Computed values

Compound, Symmetry, Case, Functional, Remark, Result
La2AsTe, "R3m, No. 160", -, DFT (r2SCAN), -, formation energy per atom -1.8 eV atom⁻¹
ordered Mg0.5Hg0.5S, "R-3m, No. 166", -, PET-OMAD-S+D3(BJ) (machine-learned potential), without LO-TO splitting, highest-frequency Γ mode without LO–TO splitting 391 cm⁻¹
CdRb2O2, "I4/mmm, No. 139", -, DFT-PBEsol, -, minimum optical phonon frequency ω_min at the Γ point (imaginary modes negative) 59.06 cm⁻¹
WGeSi, "Cmmm, No. 65", -, DFT (r2SCAN), -, cell volume per atom 14 A^3/atom
ordered In2.5Ga0.5PBi2, "C2, No. 5", -, PET-OMat-S (machine-learned potential), -, formation energy per atom 0.0 eV atom⁻¹
Ba3AsCl3, "Pm-3m, No. 221", -, DFT-PBEsol, -, minimum optical phonon frequency ω_min at the Γ point (imaginary modes negative) 38.44 cm⁻¹; refractive index difference ne − no 0.000
HgNa2Cs2Sb2, "R-3m, No. 166", -, DFT-PBEsol, -, formation energy per atom -0.4 eV atom⁻¹
CsHO, "Cmc21, No. 36", ε_biax = -3% in the (001) plane, DFT (r2SCAN), -, lattice parameter a 4.203 Å; cell length b 11.07 Å; length of lattice vector c 4.656 Å; density 4.597 g/cm^3; avg. NN distance rNN 1.613 Å; shortest bond length from H to its first coordination sphere 0.971 Å
Al2NaS3I, "Cm, No. 8", ε_biax = -1.5% in the (001) plane, DFT-PBEsol, -, calculated minimum direct band gap 2.429 eV
ordered Zr0.5Ti0.5GeO4, "C222, No. 21", -, HSE06+BSE, -, binding energy of the lowest Q = 0 exciton 0.692 eV; real part of the complex refractive index at 589 nm with excitonic effects 2.139
V2CaO6, "C2/m, No. 12", -, DFT-PBEsol, -, minimum optical phonon frequency ω_min at the Γ point (imaginary modes negative) 87.18 cm⁻¹; average high-frequency dielectric constant 3.839; direction-averaged n(0) 1.959
NaSe, "P-62m, No. 189", -, DFT-PBEsol, -, electronic DOS in a window of about ±0.4 eV centered on the Fermi energy 0.376 states/eV per atom